Simulation summary

compound; system; theory; remark; result
baddeleyite-type HfO2; Co on the Hf site (Co(Hf)), total spin moment of 2 μB in the +1 charge state and 3 μB in the 0 charge state, with a metastable structure in the 0 charge state; DD-r²SCAN + one-dimensional multiphonon theory with HSE06 coupling; "the same atoms are lower as another defect; the spin is unsure; a lower electronic state was found; the host also self-traps holes; such values missed their lab check badly, and real capture can be far faster"; hole capture cross-section σ_p at 300 K via direct multiphonon emission, defect charge q = 0 before capture 1.6e-15 cm²
4H-SiC; Ir at an interstitial site (Ir(i)), spin magnetic moments of 1 and 0 μB in charge states 0 and -1, respectively; HISS + one-dimensional multiphonon theory with HSE06 coupling; such values missed their lab check badly, and real capture can be far faster; direct NMP electron capture cross section, 300 K, charge state 0 1.3e-17 cm²